At the optB86b-vdW on r²SCAN geometries level, Ca migration by the vacancy mechanism in ScAl (Pm-3m) (starting from Ca on Al's site and a vacancy of Al, whose lowest pair has Ca moved to Sc's site) (remark: not checked against measurements; the whole cell distorts, so it may depend on the cell's size; an upper bound; activation energies built on it missed their lab check) shows an activation energy for migration in three dimensions of 2.82 eV and a highest saddle-point energy for solute jumps, relative to the most stable solute–vacancy pair of 0.64 eV.
According to ωB97M-V//ωB97X-D3(BJ), gaseous Pt(OH)(acac) (name: (acetylacetonato)(hydroxo)platinum) has a ΔE for cation relaxation from the neutral equilibrium structure of -0.50 eV and a ΔE_relax (anion, neutral geometry → anion geometry) of -0.57 eV.
At the TASK on r²SCAN+rVV10 geometries level, a shorted capacitor of wurtzite Al0.67Sc0.33N (0001) between Pt(111) electrodes (8 cation planes thick, ordered alloy with zigzag chains of the rarer cation, fcc Pt strained to fit the film, abrupt single-domain model, with Ru in place of the metal of the electrode's first plane at its top interface, polarized away from the top interface) (remark: the same calculation in HSE06 missed its lab check; an electrode reconstructed) shows an electron Schottky barrier height with polarization pointing away from the interface of 2.01 eV, an electron Schottky barrier height with polarization pointing toward the interface of 2.74 eV, a p-type Schottky barrier with polarisation pointing away from the interface of 1.99 eV and a hole Schottky barrier height with polarization pointing toward the interface of 1.26 eV.
According to r²SCAN molecular dynamics, one impact of a neutral 25 eV H atom on amorphous SiO2 with 4.1 Si-CH3 per nm² (perpendicular incidence, aimed 0.1 Å off the highest Si atom, path 1.28 Å from H (1.7 Å above the top) and 1.40 Å from C (0.8 Å above the top), substrate at 0 K, depths from the host's highest atom, positive downward, negative above) (remark: the pseudopotentials make the closest collision's repulsion too low; one trajectory, not a mean; a learned potential made the glass) has a shortest projectile–atom distance in the 0.1 fs snapshot of 2.84 Å, a shortest projectile–atom distance in the 1 fs snapshot of 2.30 Å, a shortest projectile–atom distance in the 2 fs snapshot of 1.81 Å, a shortest projectile–atom distance in the 2.9 fs snapshot of 1.44 Å, a shortest projectile–atom distance in the 3.8 fs snapshot of 1.29 Å and a shortest projectile–atom distance in the 4.7 fs snapshot of 1.46 Å.
At the r²SCAN level, zinc monosulfide (ZnS) (F-43m) (tensile axis ∥ [110], all other σ_ij = 0) shows a ΔV/V_0 at 15% tensile strain of 4.2 %, a ΔV/V_0 at 17.5% tensile strain of 4.3 %, a ΔV/V_0 at 20% tensile strain of 4.4 %, a ΔV/V_0 at 22.5% tensile strain of 4.1 %, a ΔV/V_0 at 25% tensile strain of 3.7 % and a ΔV/V_0 at 27.5% tensile strain of 3.3 %.
According to rev-vdW-DF2, the band of the antisymmetric Ru-C stretch of CH bonded to two C and Ru (mixed with the symmetric Ir-C stretch of CH bonded to two C and Ir; skeletal bend at CH bonded to two C and Ru; 2 modes per cell) at the reacting site after the step RuCp2 → Ru(C5H5)* + C5H5* on (2×2)-O/Ir(111), 0.25 ML in fcc hollow sites (1.0 nm² surface cell) (remark: not checked against measurements; the product may have lower forms) has an I_IR per cell (E ⊥ surface) of 1.1 km/mol.
According to r²SCAN-D4//ωB97X-D3(BJ), gaseous Ni(OH)(dmap)⁺ (doublet, cation of: (1-dimethylamino-2-propoxo)(hydroxo)nickel) has an electronic energy of the quartet relative to the doublet of 0.47 eV.
According to HISS, a complex of germanium substituting for silicon and a carbon vacancy defect (Ge(Si)–v(C)) in 4H-carborundum (hk configuration, Si(h) and C(k) sites, total magnetic moment 1 μ_B for q = -1 and 0 μ_B for q = -2) has a configuration coordinate displacement ΔQ for the -1/-2 transition of 3.08 amu^½ Å and a peak atomic displacement for the -1/-2 charge-state pair of 0.42 Å.
According to HISS, F on O's site in amorphous InGaZnO4 of low density (4.75 g/cm³) (at an O site originally bonded to Ga at 1.88 Å, Zn at 2.01 Å, In at 2.26 Å, In at 2.45 Å) (remark: a learned potential made the glass; not checked against measurements; one site in one model; one of its charges may have a lower form; includes a lasting rearrangement of the glass) has an E_c − ε(+1/-1) of 0.01 eV.
At the HISS level, a Ga vacancy with added 3 H near the interface of Al2O3 on GaN(0001) (3.4 Å into the GaN from interface 1, the Ga face, (0001), of GaN against Al2O3) (remark: one site in one model; includes a wider rearrangement of the stack; the same calculation in HSE06 missed its lab check) shows a +2/0 CTL relative to the GaN VBM of 0.90 eV.
According to rev-vdW-DF2 on r²SCAN+rVV10 geometries, the reaction Hf-O + HBr → Hf-Br + H-O of one molecule with one Hf-O bond in amorphous Hf2Si2O5N2 (lowest found in a search over such bonds) (remark: barely checked against measurements; a learned potential made the glass; probably about 0.2 eV too low, to judge by coupled cluster on molecules; the search is unsure in glasses with a metal; the molecule may have easier ways to react; the attacked bond doesn't fully break) has an energy of the transition state with respect to the separated reactants (free molecule and glass) of 0.68 eV.
At the DD-PBE0 on HSE06 geometries level, osmium substituting for aluminum (Os(Al)) in wurtzite aluminium nitride (charge 0, spin 1/2, about Cs symmetry, nucleus: Al with 4 N at 1.89 to 1.92 Å, 3.3 Å from the atom with the most spin, mean of 2 alike) (remark: the isotropic part lacks core polarization) shows an isotropic hyperfine parameter a for ²⁷Al of 3.82 MHz and a ²⁷Al anisotropic hyperfine constant b (A∥ = a + 2b) of 0.53 MHz.